formula & symmetry & method & result \\
\hline
EuCN2 & Pnma & DFT-r2SCAN & largest atomic moment 6.74 μB; magnetisation 1.27 T; lead of parallel spins over the best other order 5 meV per magnetic atom \\
vacancy-ordered double perovskite Cs2TeCl6 & Fm-3m & a fit to the RPA's screening (on r2SCAN's bands) & inverse range of the screening 1.23 Å⁻¹ \\
KHfReO6 & P4/nmm & DFT-HSE06 & calculated least direct gap 2.34 eV \\
IrSCl & No. 11 & r2SCAN+rVV10 & density 7.40 g/cm³; cohesive energy 4.56 eV/atom \\